Computed values

Sn₂S₃Te in Pmn2₁, #31 | HSE06+D3(BJ) | calculated VBM–CBM gap: 0.3 eV
AgCuCdSiSe4 in I-4 | DFT (PBEsol) | calculated VBM–CBM gap: 0.2 eV
HgMg₃S₂SeTe in Cm, #8 | r2SCAN+D4+SOC | calculated VBM–CBM gap: 1.1 eV
Al₅GaN₆ in P3m1, #156, -3% uniaxial strain parallel to [0001] | hybrid DFT (HSE06) | calculated VBM–CBM gap: 4.2 eV
GaIn₃Sb₂ in P3̄m1, #164 | hybrid DFT (HSE06) | calculated VBM–CBM gap: 0.0 eV
TaSc₂LiO₆ in R3, #146, +2.25% biaxial strain parallel to (0001) | DFT (r2SCAN) | calculated VBM–CBM gap: 4.6 eV
WRuCo2 in P4/mmm | DFT (r2SCAN) | calculated VBM–CBM gap: 0.0 eV
W2Rh in Fd-3m | hybrid DFT (HSE06) | calculated VBM–CBM gap: 0.0 eV
beta-Co2As2O7 in C2/m | mBJ | calculated VBM–CBM gap: 3.8 eV
TeAsCl in P6₃mc, #186, +2.4% strain along [11̄00], no Poisson relaxation | HSE06+D3 | calculated VBM–CBM gap: 1.7 eV
GaAl₃Fe₂ in C2, #5 | MN15 | calculated VBM–CBM gap: 2.0 eV
Ca₂Li₂PAs in P6̄m2, #187 | DFT (LDA) | calculated VBM–CBM gap: 0.8 eV